At the HSE level, Ge on Ga's site next to Mg on Ga's site in beta-Ga2O3 (C2/m) (charge +1, spin 1/2, on the Ga site with 4 O at a mean 1.84 Å and the Ga site with 6 O at a mean 2.00 Å, about C1 symmetry, nucleus: Mg with 6 O at 1.99 to 2.11 Å, part of the defect, 2.1 Å from the atom with the most spin) (remark: the isotropic part lacks core polarization) shows a ²⁵Mg Fermi contact term a_iso of 1.47 MHz and an axial component b of the ²⁵Mg hyperfine tensor (A∥ = A_iso + 2b) of -0.21 MHz.
At the r²SCAN level, Cl at a vacancy trap on the Ti sublattice of TiC (titanium(IV) carbide) (No. 225) (Cl coordinated by 5 Ti and 6 C, host C displaced from the lattice sites) (remark: not checked against measurements; the lowest interstitial has a host atom off its site, which may take a high barrier to reach; the lone vacancy reconstructs, with host C displaced off the lattice sites) shows a vacancy trapping energy of interstitial chlorine neglecting zero-point energy (positive when trapping is favorable) of 4.23 eV and an interstitial Cl–vacancy binding energy including zero-point energy (positive = attractive) of 4.23 eV.
According to r²SCAN, an O atom (bonded to 3 In at 2.06 to 2.13 Å) in amorphous In2O3 (defect-free, quenched sample 6) (remark: such values missed their lab check; a learned potential made the glass) has a C_Q (e²qQ/h) of ¹⁷O of 3.28 MHz and a η (EFG) of 0.18.
According to ωB97M-V/C-PCM//B3LYP-D4, the aqueous cleavage of the Si-O bond of Si(OH)3-OPO(OH)2 (a cluster model of phosphosilicate glass) by water (helped by NH3) (3 further explicit waters, etchant at 1 mol/L, associative path) (remark: this method missed its lab check; the change with temperature is unreliable) has a log10 of the Eyring rate constant per bond (s⁻¹) at 80 °C and 1 M etchant of 6.1.
According to harmonic transition-state theory on r2SCAN+rVV10//rev-vdW-DF2, CH2CHCHC(ads) → CHCHCHC(ads) + H(ads) on Al-terminated Ni2Al3(10-11) (remark: the same calculation in rev-vdW-DF2 missed its lab check on barriers) has a 200 °C forward rate constant, log10(k/s⁻¹) of 4.0, a 300 °C forward rate constant, log10(k/s⁻¹) of 5.6, a 400 °C forward rate constant, log10(k/s⁻¹) of 6.6 and a 300 °C reverse rate constant per site at unit coverages, log10(k/s⁻¹) of 4.9.
According to rev-vdW-DF2, O out-diffusion at the Mo/Si-terminated (110) face of tetragonal MoSi2 (3 O adatoms per cell (5.6 nm⁻²), the most weakly bound one resurfacing from its preferred site at most 2.15 Å deep to its preferred surface site while the rest remain adsorbed) (remark: not checked against measurements; metastable, as a structure with another adatom moved lies lower; a lower minimum on the inner side makes the barrier from there higher; the saddle leads to a state with another adatom moved; not the effective barrier, as the route passes a lower minimum that would trap the atom) has a transition-state energy relative to the initial state, excluding zero-point energy of 0.36 eV.
According to RPBE//rev-vdW-DF2, the N2H4* → NH2NH* + H* step on the (0001) facet of Ru precovered with 1.3 DMPD per nm² (1.59 nm² cell, dmpd: 2,4-dimethylpentadienyl) (remark: the clean surface's cell may differ in width) has a difference in gas-referenced transition-state energy between the covered and clean surfaces (covered − clean) of 0.29 eV.
According to rev-vdW-DF2, SiH3SiHSiH3 adsorbed on Si-terminated CoSi2(111) precovered with 5.4 Co per nm² (1.12 nm² cell) (remark: an adsorbed state may be short-lived) has a smallest bond length between Si of the adsorbate and Co of the surface of 2.25 Å, a smallest bond length between H of the adsorbate and Co of the surface of 1.59 Å, a shortest adsorbate-surface Si-Si bond length of 2.67 Å, a maximum Si-H bond length within the adsorbate of 1.76 Å and an intra-adsorbate Si–Si bond length of 2.37 Å.
According to HISS, a Si vacancy with added 3 H near the interface of HfO2/SiO2 on Si0.75Ge0.25(001) strained to Si (3.1 Å into the Si0.75Ge0.25 from interface 1, its upper (001) face against SiO2) (remark: one site in one model; a nearby site is lower; a lower state of another sort isn't counted; not checked against measurements) has a total binding energy with respect to 3 isolated H atoms (positive = stable), with the charge state held at -1 of 9.41 eV and a binding energy vs. 3 free H atoms (bound if > 0), Fermi energy at the centre of the Si0.75Ge0.25 gap of 9.81 eV.
At the LAK on r2SCAN geometries level, a Zn atom (bonded to 3 O and 1 H; to 4 O without the defect; 1.69 Å from the defect) at an O vacancy holding one H (charge +1; as H on metal; the missing O was bonded to 4 Zn; nearest metals Zn at 1.9 Å, Zn at 2.0 Å, Zn at 2.2 Å, Zn at 2.3 Å and Zn at 2.7 Å) in non-crystalline In-Zn oxide of metal composition In:Zn = 1:5 (remark: such values missed their lab check; a learned potential made the glass) shows a ⁶⁷Zn C_Q of 8.4 MHz.
At the DD-r2SCAN level, the zinc vacancy in zinc-blende ZnS (spin state with total moment 1 μB for defect charge -1 and 0 μB for defect charge -2) (remark: one charge is never the lowest (negative U)) shows a configuration-coordinate difference ΔQ between the q = -1 and q = -2 equilibrium geometries of 3.11 amu^½ Å and a maximum ionic displacement between the -1 and -2 charge states of 0.22 Å.
According to rev-vdW-DF2, the elementary reaction SiH2Cl2* → SiH2Cl* + Cl* on the Si-terminated (111) surface of C54-phase TiSi2 at a preadsorbed I coverage of 5.9 nm⁻² (in-plane cell area 1.36 nm²) (remark: the layer has a lower arrangement that the search missed; the surface itself rearranges; counts from the reactant's rearranged layer; the saddle is mainly another motion than the bond's breaking) has a stretched Si-Cl bond length in the TS geometry (bond breaking) of 3.27 Å, a magnitude of the imaginary frequency at the transition state in the rigid-slab approximation of 57 cm-1, a total net Bader charge of the adsorbed species in the TS geometry of -0.86 e and a ΔE_ZPE‡ for the forward reaction of -0.05 eV.
According to HISS, interstitial H in a non-crystalline In-Sn-Zn mixed oxide (In:Sn:Zn = 3:1:2 by moles of metal) (model 2 (145 atoms/cell), Fermi level at EC, reservoir ½H2) (remark: a learned potential made the glass; the activation energy is too high, to judge by measurements on In-Ga-Zn oxides) has an E_f + Em (lowest formation energy, long-range migration barrier), q = +1 of 0.10 eV.
At the HSE06 ΔSCF on r2SCAN+rVV10 geometries level, a Mo atom (in F6Mo; bonded to 6 F, and to O of the surface) of reacted MoF6 (turned into F6MoO (with O from the slab, on Ga)) on GaN(0001) with its top Ga layer fully capped by OH and H2O in a 3:1 ratio (surface coverage 0.95 nm⁻²) (remark: not checked against measurements; the slab has an unscreened polarization field; the surface is metastable, as it has a lower form; other products may be lower; less sure, as electrons probably drifted into a level that the hole pulls down; less sure for a transition metal in a compound) shows an EB(Mo 3d5/2) − EB(Mo 3d5/2 of Mo bonded to 6 F in gas-phase MoF6) of -4.53 eV.
At the r2SCAN on HSE06 geometries level, a tungsten-on-hafnium substitution in ferroelectric orthorhombic hafnium(IV) oxide (charge 0, spin 1, about C1 symmetry, nucleus: Hf with 7 O at 2.03 to 2.27 Å, 3.39 Å from the atom with the most spin) (remark: hardly checked against measurements for such a metal; the electron may be partly the host's own; the isotropic part lacks core polarization) shows an A_iso(¹⁷⁷Hf) of 6.00 MHz and a ¹⁷⁷Hf anisotropic hyperfine parameter b (A∥ = a + 2b) of 0.23 MHz.
According to PBE0-D3(BJ)//ωB97X-D3(BJ), the product complex of the gas-phase silylation Sc(N(CH3)2)3 + SiH4 → Sc(N(CH3)2)2(SiH3) + HN(CH3)2 (S = 0) (remark: not checked against measurements) has an enthalpy relative to the separated reactants at 298 K of -50.7 kJ/mol.